Calculated properties

1. cubic diamond (carbon), (S_C–B_C) defect complex, q = 0, S = 1/2, approximate Cs symmetry: DD-PBE0 on HSE06 geometries total spin population on the B atoms 0.01 electrons, total spin population on the C atoms 0.66 electrons, total spin population on the S atoms 0.34 electrons
2. magnesium oxide, (H_i–B_Mg) defect complex, q = +1, S = 1/2, approximate Cs symmetry: hybrid DFT (HSE06) (remark: this charge is never the stable one) total spin population on the B atoms 0.33 electrons, total spin population on the H atoms 0.27 electrons, total spin population on the Mg atoms 0.03 electrons, total spin population on the O atoms 0.37 electrons